Calculated properties

According to HSE06@PBE, a slab model of the (110) surface of AlAs (t ≈ 14 Å, outermost As atoms replaced with Sb) has an ionisation energy of 5.08 eV. At the GGA-PBEsol level, hexagonal close-packed Li(0001) (10.0 Å thin film) shows a surface energy of 0.53 J/m². According to PBE+D3(BJ), a freestanding sheet of ordered W0.5Mo0.5SSe (Pm, monoclinic) (1 ML) has an orientationally averaged effective hole mass (harmonic average) of 0.527 m_0. According to r²SCAN, alpha-quartz GeO2(0001) (7.7 Å thin film) has an electron affinity (EA) of 5.61 eV. According to GGA-PBE, hexagonal Ti3Sn(0001) (4.7 Å thin film) (remark: doubtful: it includes the strain energy of another functional's geometry) has a surface energy of 1.48 J/m². At the GGA-PBEsol level, InGaAlAs3(010) (Imm2, orthorhombic) (8.3 Å thin film) shows an electron affinity (EA) of 4.02 eV. At the PBE+rVV10L level, TiO2(010) (Pnma, orthorhombic) (9.4 Å thin film) (remark: doubtful: it includes the strain energy of another functional's geometry) shows a surface energy of 0.58 J/m². Measurements on TiO2 (rutile, P42/mnm) find a mean surface energy of 2.2 J/m² (anhydrous surface). At the GGA-PBEsol level, In2Ga2N3As (Cm, monoclinic) shows a cell volume per atom of 15.9 A^3/atom. At the r²SCAN level, a neutral Mg-on-Zn antisite in Mg2AgZn (Fm-3m, cubic) (supercell of 32 atoms) shows a density of states within about 0.4 eV of the Fermi energy of 0.252 states/eV per atom. According to HSE, chalcopyrite AgAlSe2(110) (I-42d, tetragonal) (10.7 Å thin film) has an electron affinity (EA) of 3.87 eV. At the GGA-PBE level, AlNbO4(010) (Cmmm, orthorhombic) (9.9 Å thin film) shows a surface energy of 0.37 J/m². According to revTPSS, O3-NaTiO2 has a density of states within about 0.4 eV of the Fermi energy of 0.487 states/eV per atom.